{"formula": "β-Ti₃Au", "xc": "LDA (VWN)", "theoretical band gap [eV]": 0.00, "measured": "band gap 0 eV (A15, a metal, no gap)"}
{"formula": "Sr₂HfZrO₆", "sg": "P4/m, tetragonal", "case": "cell parameters taken from Sr₂HfTiO₆", "xc": "B3LYP", "theoretical band gap [eV]": 5.53}
{"formula": "SnGeN2", "sg": "Ima2", "xc": "GW (G0W0 from PBE)", "theoretical band gap [eV]": 1.19}
{"formula": "WSiAs", "sg": "P4/nmm, tetragonal", "case": "cell parameters taken from NbSiAs", "xc": "DFT (PBEsol)", "theoretical band gap [eV]": 0.00}